First-principles data

one Y atom on free-standing monolayer 1H-MoS2 with O in place of one S of the upper face | r²SCAN+rVV10 (remark: not checked against measurements) | barrier to pass through the sheet from where it lands (from above): 4.93 eV | barrier to pass through the sheet from where it lands (from below): 3.62 eV
single Na atom on freestanding 1H-MoS₂ monolayer with one S vacancy in the top S layer | rev-vdW-DF2 on r²SCAN+rVV10 geometries (remark: not checked against measurements) | barrier to pass through the sheet from where it lands (from above): 7.50 eV | barrier to pass through the sheet from where it lands (from below): 7.20 eV
one Zn atom on free-standing monolayer 1H-MoS2 with a 21.8° tilt boundary of pentagons and heptagons, with Mo-Mo bonds | r²SCAN+rVV10 (remark: not checked against measurements; leaving the opening costs more) | barrier to pass through the sheet from where it lands: 0.85 eV
one Hf atom on free-standing pristine monolayer 1T-ZrS2 | r²SCAN+rVV10 (remark: not checked against measurements) | barrier to pass through the sheet from where it lands: 2.29 eV
one Sb atom on a free-standing InSe monolayer missing one Se atom from its upper face | HSE06+rVV10 on r²SCAN+rVV10 geometries (remark: not checked against measurements; may not be converged) | barrier to pass through the sheet from where it lands (from above): 3.25 eV | barrier to pass through the sheet from where it lands (from below): 0.66 eV
one Ir atom on free-standing pristine monolayer h-BN | r²SCAN+rVV10 (remark: not checked against measurements; assumes that the spin changes freely) | barrier to pass through the sheet from where it lands: 5.90 eV
single W atom on freestanding pristine monolayer 1T-TiS₂ | rev-vdW-DF2 on r²SCAN+rVV10 geometries (remark: not checked against measurements; a trap on the path costs more to leave; assumes that the spin changes freely) | barrier to pass through the sheet from where it lands: 0.65 eV
one Mo atom on free-standing monolayer 1H-MoS2 with two neighbouring S vacancies in the upper face | rev-vdW-DF2 on r²SCAN+rVV10 geometries (remark: not checked against measurements; from below, a trap on the path costs more to leave) | barrier to pass through the sheet from where it lands (from above): 2.74 eV | barrier to pass through the sheet from where it lands (from below): 0.17 eV
one Ta atom on free-standing monolayer 1H-WS2 with O in place of one S of the upper face | r²SCAN+rVV10 (remark: not checked against measurements; a trap on the path costs more to leave; from below, a trap on the path costs more to leave) | barrier to pass through the sheet from where it lands (from above): 2.97 eV | barrier to pass through the sheet from where it lands (from below): 1.76 eV
one Ru adatom on free-standing monolayer 1H-MoS₂ with two S vacancies, one per face at the closest possible separation, under 4% biaxial tensile strain | r²SCAN+rVV10 (remark: not checked against measurements; assumes that the spin changes freely; leaving the opening costs more) | barrier to pass through the sheet from where it lands: 0.76 eV | barrier to pass through the sheet from its deepest site: 0.88 eV
one Al atom on a free-standing GaS monolayer missing one S atom from its upper face | HSE06+rVV10 on r²SCAN+rVV10 geometries (remark: not checked against measurements; a trap on the path costs more to leave; from below, a trap on the path costs more to leave) | barrier to pass through the sheet from where it lands (from above): 1.83 eV | barrier to pass through the sheet from where it lands (from below): 1.61 eV
one Bi atom on free-standing graphene with a six-atom hole (one ring) whose 6 rim atoms are replaced by O | rev-vdW-DF2 on r²SCAN+rVV10 geometries (remark: not checked against measurements; the top is a crossing of two electronic states) | barrier to pass through the sheet from where it lands: 1.06 eV